Crystal, Space group, System, Method, Paramagnet's lasting local moment along one axis by DMFT on the frontier bands [μB]
rhombohedral Sr₇Ta₄V₂O₂₁, R32, "u: 4.1, j: 0.47, bands: r2scan, kelvin: 600", "r2SCAN+DMFT on the frontier bands at 600 K with U = 4.1 eV and J = 0.47 eV, paramagnetic", 1